## H_fcc/Ru(0001) at θ_H = 1, surface Ru atom (bonded to 3 H and 9 Ru, and to N of the adsorbate; 0.3 Å above the adsorbate-free surface's top heavy atom) beside intact adsorbed NO, coverage 0.99 per nm²
RPBE ΔSCF on r2SCAN+rVV10 geometries results
remark: a bond of the surface opens
BE(Ru 3d5/2) relative to the Fermi edge with single-line experimental calibration: 280.07 eV
binding energy offset of the ruthenium 3d5/2 photoemission peak from the substrate's own peak: 0.07 eV

## clean RuAl(110) surface, surface Ru atom (bonded to H, 6 Al and 4 Ru, and to C and Ga of the adsorbate; 0.2 Å above the adsorbate-free surface's top heavy atom) beside intact adsorbed GaEt3, coverage 1.00 per nm²
PBEsol ΔSCF on r2SCAN+rVV10 geometries results
remark: its lab check passed, but had no case like this; partly dissociated, with a bond stretched by over 18%; its calibration, in a metal, may not carry over; at best metastable, as a reacted form is lower
BE(Ru 3d5/2) relative to the Fermi edge with single-line experimental calibration: 278.81 eV